DFT results

| Formula | Symmetry | Method | Remark | Energy of mixing from ZrTiF6 and ZrTiCl6 in the Fm-3m structure [meV/atom] |
|---|---|---|---|---|
| ZrTiClF₅ | I4mm | SevenNet-l3i5 (machine-learned potential) | not the ground state; doubtful: the cell and its end members may not have kept one structure | 12.18 |